We ran DFT-r2SCAN on the cesium rubidium chromium selenide CsRb2Cr3Se6 (space group Cm) and found that its formation enthalpy is -1.08 eV per atom.
When the (010) surface plane of B4PAs2Sb (space group Cm) (film thickness 6.8 Å) is calculated with HISS+SOC, the computed band gap E_g is 1.57 eV.
We ran HISS on LaZn2Al2 intermetallic (space group I4/mmm) and found that its density of states N(E) averaged over approximately E_F ± 0.4 eV is 0.237 states/eV per atom.
When substitutional vanadium on the Nb site in Z-phase CrNbN (25% V substitution) is calculated with DFT (LDA), the density of states N(E) averaged over approximately E_F ± 0.4 eV is 0.465 states/eV per atom.
When a 2D slab of TaHfSe2Te2 (space group P2/m) (N = 3 layers) is calculated with HSE06+D3(BJ), the computed band gap E_g is 0.00 eV.
When Ta8Nb2MoW (space group I4/mmm) is calculated with vdW-DF (remark: doubtful: it includes the strain energy of another functional's geometry), the E_mix (ref. Ta4NbW and Ta4NbMo, both P4/mmm) is 0.720 meV atom⁻¹.
When Ti2TaCo3 intermetallic (space group P4/mmm) is calculated with SevenNet-l3i5 (machine-learned potential), the lowest zone-center optical phonon frequency (negative if imaginary) is -29.16 cm⁻¹.
We ran DFT-r2SCAN on the (10-10) surface plane of yttrium zinc germanide Y2Zn6Ge3 (space group P-62m) (film thickness 12.9 Å) and found that its computed band gap E_g is 0.00 eV.
We ran DFT-r2SCAN on Si_{P} in In4N2PAs (space group Pmm2) (site fraction 1/4) and found that its lattice parameter along the a axis is 3.889 Å, its lattice constant b is 7.701 Å, its c-axis lattice parameter is 5.573 Å, its avg. dopant–NN distance (4 neighbors) is 2.529 Å and its relative change in volume per atom is 0.515 %.
We ran DFT-PBEsol on a (10-10) surface slab of VAl5 intermetallic (~13 Å thick ({11-20} of the parent hexagonal lattice), outermost Al replaced by In) and found that its workfunction is 4.10 eV.
When the (110) surface of Pb6S5Te (space group P2/m) (7.3 Å film) is calculated with HSEsol+SOC, the computed band gap E_g is 1.35 eV.
When Ru_{Nb} in columbium (space group Im-3m) (site fraction 1/32) is calculated with DFT (LDA), the density of states N(E) averaged over approximately E_F ± 0.4 eV is 1.338 states/eV per atom.